Calculated properties

amorphous phase of InGaZnO4 (3 K/ps quench), O atom (bonded to 2 Ga and 1 Zn at 1.82 to 2.00 Å), pristine structure from quench run 7 by r2SCAN with semicore states (remark: such values missed their lab check; a learned potential made the glass) → C_Q (e²qQ/h) of ¹⁷O 4.61 MHz